DFT results

We ran DFT-PBE on LaNi2Si2 [I4/mmm] and found that its calculated band gap is 0.0 eV. When ordered Na0.5Li0.5TaO3 [R3] is calculated with DFT-PBE, the calculated band gap is 3.4 eV.